Calculations on the reaction Nb-O + NH3 → Nb-NH2 + H-O of one molecule with one Nb-O bond in amorphous Nb2O5 (at one 1.84 Å bond picked for a low transition state, with the attacked Nb bonded to 5 O, and the leaving O to 2 Nb at an angle of 132° to the bond, before the molecule comes) with r²SCAN+rVV10 (remark: a learned potential made the glass) yield a Bader charge on the attacked Nb atom of 2.81 e and an AIM charge on the departing oxygen atom of -1.11 e.